According to DFT-PBE, Ga$_7$As$_4$Sb$_3$ (R3) has an energy of formation of -0.25 eV/atom.